DFT results

r2SCAN predicts that L12 VNi3 in Pm-3m has a bulk modulus of 224 GPa.

r2SCAN gives tetragonal Ag6In6La in P4/nbm a formation energy of -0.14 eV/atom.